PBEsol gives Mg incorporated on the Al sublattice (Mg_Al) in layered hexagonal AlN (P63/mmc, hexagonal) (1 in 16) (remark: doubtful) a net spin moment of the cell of 0.118 μB and a largest spin moment on one atom of 0.008 μB.
r2SCAN gives Pb incorporated on the Ga sublattice (Pb_Ga) (site 2 of 2) in ordered Ga0.4Al0.6As (Cm, monoclinic) (1 in 6) (remark: doubtful) a net spin moment of the cell of 0.249 μB and a largest spin moment on one atom of 0.026 μB.
PBE predicts that Cu incorporated on the Zn sublattice (Cu_Zn) (site 2 of 2) in ordered Cd0.5Zn0.5O (P3m1, trigonal) (1 in 8) has a net spin moment of the cell of 1.062 μB and a largest spin moment on one atom of 0.565 μB.
PBEsol+D3 predicts that a neutral In vacancy (next to 1 P and 3 Sb) in In2PSb (R3m) (32-atom cell) (remark: doubtful) has a net spin moment of the cell of 0.000 μB and a largest spin moment on one atom of 0.000 μB.